ωB97X-D3(BJ) predicts that gaseous CH2ClI⁺ (doublet, cation of: chloroiodomethane) has a ∠H–C–I of 110 °.